Calculated properties

G0W0@ωB97X-D3(BJ)//ωB97X-D3(BJ) gives gaseous MoCl5(NiPr2) (name: pentachloro(diisopropylamido)molybdenum) (remark: not checked against measurements; spin-contaminated) a binding energy of occupied level 37, counted from the highest, with levels of like energy grouped of 25.7 eV, a binding energy of occupied level 38, counted from the highest, with levels of like energy grouped of 28.5 eV and a binding energy of occupied level 39, counted from the highest, with levels of like energy grouped of 29.3 eV.
G0W0@ωB97X-D3(BJ)//ωB97X-D3(BJ) gives gaseous Cu(NH2)(acac) (name: (acetylacetonato)(amido)copper) (remark: not checked against measurements) a binding energy of occupied level 37, counted from the highest, with levels of like energy grouped of 22.6 eV, a binding energy of occupied level 38, counted from the highest, with levels of like energy grouped of 23.9 eV, a binding energy of occupied level 39, counted from the highest, with levels of like energy grouped of 24.6 eV, a binding energy of occupied level 40, counted from the highest, with levels of like energy grouped of 25.4 eV, a binding energy of occupied level 41, counted from the highest, with levels of like energy grouped of 26.0 eV and a binding energy of occupied level 42, counted from the highest, with levels of like energy grouped of 31.4 eV.